compound	system	functional	remark	zirconium 3d5/2 ionisation energy referred to the adsorbate-free surface's vacuum level after calibration against a single measured line [eV]
hydroxylated monoclinic ZrO2(-111), with 4.5 bridging OH per nm²	surface Zr atom (bonded to 6 O, and to O of the adsorbate; 1.7 Å below the adsorbate-free surface's top heavy atom) beside reacted acetic acid (split into C2H3O2 (on Zr) and H (on O)), coverage 0.75 per nm²	HSE06 ΔSCF on r²SCAN+rVV10 geometries	its lab check passed, but had no case like this; its calibration, in a metal, may not carry over; other products may be lower; less sure for a transition metal in a compound	186.28